Simulation summary

- (101) face of alpha-cristobalite SiO2 carrying 4.9 hydroxyls per square nanometre as single silanols, surface O atom (bonded to Si, and to Y of the adsorbate; 0.2 Å below the adsorbate-free surface's top heavy atom) beside the adsorbed product of the step O-Y(MeCp)2* + O3 → O-Y(MeCp)(MeCpO3)* (earlier: Y(MeCp)3 binds at O-H and loses MeCp as MeCpH), surface coverage 0.61 nm⁻²: r2SCAN+rVV10 (remark: the product may have lower forms) O–Si bond length 1.59 angstrom, O(surface)-Y(adsorbate) bond distance 2.15 angstrom